First-principles data

Crystal & Symmetry & Functional & Remark & Energy of formation [eV/atom] \\
\hline
hexagonal BaPd₂Ga & P6₃/mmc & HSE06 & doubtful: it includes the strain energy of another functional's geometry & -0.81 \\
monoclinic SrAg₃Ga₂ & C2/m & r2SCAN+D4 & doubtful: it includes the strain energy of another functional's geometry & -0.22 \\
trigonal LaCuS₂ & P3m1 & HSE06 & - & -1.58 \\
monoclinic AgGeSeS₂ & C2/m & rVV10 & - & -0.21 \\
rhombohedral Y₂Rh₃Cu & R-3m & TM & doubtful: it includes the strain energy of another functional's geometry & -0.59 \\
BaSi4O9 & P-6c2 & r2SCAN+rVV10 & - & -3.15 \\
cubic VIrAl₂ & Fm-3m & PBEsol & - & -0.56 \\
orthorhombic CsRb₂TaS₂Se₂ & Fmm2 & r2SCAN & - & -1.43 \\